Computed values

[DFT (r2SCAN)] Fe4Rh [#12]: mean atoms-in-molecules (AIM) basin volume for Fe = 11.6 Å³, mean atoms-in-molecules (AIM) basin volume for Rh = 16.0 Å³
[DFT (r2SCAN)] ScSbO4 [#14]: me* = 0.50 m₀